First-principles data

According to r²SCAN, trigonal Hg4SiGe3Te4 [P3m1] (remark: without LO-TO splitting) has a highest zone-center phonon of 225 cm-1.
According to GGA-PBEsol, orthorhombic SrZrO3 [Imma] (remark: without LO-TO splitting) has a highest zone-center phonon of 787 cm-1.
At the GGA-PBEsol level, tetragonal Fr2AsCl5 [I4mm] ((001) in-plane biaxial strain of +1.5%, no out-of-plane cell relaxation) (remark: doubtful: two programs disagree under PBEsol) shows a birefringence (extraordinary less ordinary index) of -0.125.
At the r²SCAN level, orthorhombic NbW [Amm2] shows an electron-phonon coupling constant λ of 0.303 and an electrons' mean free path at 300 K of 12.73 nm.
At the HISS level, cubic CoNi7 [Fm-3m] (remark: doubtful) shows a density of states within about 0.2 eV of the Fermi level of 0.304 states/eV per atom.
At the MS1 level, Al8NP7 [P-4m2] shows an electron effective mass of 0.30 m_e.
According to GGA-PBEsol, cubic La3CSn [Pm-3m] has a density of states within about 0.2 eV of the Fermi level of 0.546 states/eV per atom, a Drude plasma energy (mean over directions) of 2.851 eV and a resistivity times mean free path, ρλ (mean over directions) of 25.93 10⁻¹⁶ Ω m².
According to HSE, orthorhombic ZnSn2O5 [Cmcm] has a calculated smallest direct gap of 3.037 eV.
According to r²SCAN, hexagonal CrSnO2 [P63/mmc] has a density of states within about 0.2 eV of the Fermi level of 0.101 states/eV per atom, a spin polarisation near the Fermi level of 4.56 % and a largest spin moment on one atom of 2.631 μB.
At the r²SCAN level, wolframite-type MgMoO4 (remark: doubtful) shows a hole mass (harmonic mean over directions) of 2.896 m_e.
According to PET-OMat-S (machine-learned potential), rhombohedral ZrNb2Si2C5 [R3m] has a formation energy of 0.08 eV/atom.
At the DFT-LDA level, cubic TaCuCo4 [F-43m] shows a density of states within about 0.2 eV of the Fermi level of 1.453 states/eV per atom, a spin polarisation near the Fermi level of -50.46 % and a largest spin moment on one atom of 0.672 μB.